Calculated properties

Q: What does hybrid DFT (HSE06) give for interstitial C near the interface of SiO2 on the polar faces of 4H-SiC (4.5 Å into the amorphous SiO2 from interface 2, the C face, (000-1), of 4H-SiC against SiO2, bonded to 1 O + 1 Si at charge +2, bonded to 1 O + 2 Si at charge -2) (remark: one site in one model)?
A: The net magnetic moment (spin only) in charge state 0 is 0.00 μB, the shortest bond length of the C atom, to O, charge state 0 is 1.217 Å and the net atomic charge on the C atom from IAO population analysis, charge state 0 is -0.22 e.

Task: estimate the hybrid DFT (HSE06) result for interstitial O near the interface of amorphous SiO2 on amorphous InGaZnO4 (model 2) (1.1 Å into the amorphous InGaZnO4 from interface 2, bonded to 2 In + 1 Zn at charge +2, bonded to 2 In + 1 Zn at charge -2) (remark: one site in one model; the defect moves or rebonds away from this site).
Answer: net magnetic moment (spin only) in charge state 0 0.00 μB, shortest bond length of the O atom, to Zn, charge state 0 1.97 Å and net atomic charge on the O atom from IAO population analysis, charge state 0 -0.97 e